{"formula": "low-density amorphous structure of InGaZnO4 at 4.75 grams per cubic centimetre", "case": "O atom (bonded to 1 Ga and 2 Zn; 3.62 Å from the defect) at an O vacancy (charge +2; the missing O was bonded to 2 Ga and 1 Zn; nearest metals Ga at 2.5 Å, Ga at 2.9 Å, Zn at 3.0 Å, Ga at 3.6 Å and In at 3.8 Å)", "xc": "r²SCAN", "remark": "such values missed their lab check; a learned potential made the glass", "quadrupole coupling C_Q of ¹⁷O [MHz]": 5.22, "field-gradient asymmetry η": 0.27}